Calculated properties

* hexagonal Ru$_{2}$B$_{3}$ (P6$_{3}$/mmc): r2SCAN+D3(BJ)-ATM E$_{f}$ -0.36 eV per atom
* monoclinic W$_{2}$SSe$_{3}$ (P2/m), atomically thin sheet, 1 layer thick: rev-vdW-DF2 (remark: doubtful: it includes the strain energy of another functional's geometry) E$_{f}$ -0.57 eV per atom